VLu₂AsS₈ (I4̄m2) | SevenNet-0 (machine-learned potential) (remark: doubtful: the cell and its end members may not have kept one structure) | excess enthalpy over a mechanical mixture of I41/amd LuVS₄ and I41/amd LuAsS₄ 8.729 meV/atom